First-principles data

According to r2SCAN, tetragonal LaYZn2As2O2 (P4mm) has a hole mass (in the ab plane) of 0.30 m_e and a hole mass (along c) of 1.8 m_e.
According to r2SCAN+rVV10, triclinic C28H22CuN4O6 (P-1) has a hole mass (at 5° from the normal to the bc plane) of 25 m_e.
At the r2SCAN level, monoclinic ordered Mg0.125Zn0.875O (Cm) shows a hole mass (along b) of 1.8 m_e, a hole mass (normal to the ab plane) of 1.8 m_e and a hole mass (along a) of 3.1 m_e.
According to r2SCAN, tetragonal GdCdSbO (P4/nmm) has a hole mass (in the ab plane) of 0.26 m_e and a hole mass (along c) of 2.0 m_e.
According to r2SCAN+rVV10, C4H6N4O4 (P-1) has a hole mass (at 4° from [01−1]) of 1.4 m_e, a hole mass (at 18° from a) of 3.8 m_e and a hole mass (at 20° from [1−1−1]) of 12 m_e.
Experiment gives ZnO (phase not stated) a hole mass of 0.59 m_e (along c, 1.6 K, magnetoreflection). Experiment gives ZnO (wurtzite, P63mc) a hole mass of 0.59 m_e (in the basal plane, A valence band). At the r2SCAN level, ZnO (P3m1) shows a hole mass (in the ab plane) of 1.7 m_e and a hole mass (along c) of 3.1 m_e.
According to r2SCAN, orthorhombic Y(CO3)(OH) has a hole mass (along a) of 1.3 m_e, a hole mass (along b) of 8.0 m_e and a hole mass (along c) of 17 m_e.
According to r2SCAN, monoclinic Cu2ZrSe2S (C2/m) has a hole mass (along b) of 0.33 m_e, a hole mass (at 15° from c) of 1.2 m_e and a hole mass (at 15° from the normal to the bc plane) of 1.6 m_e.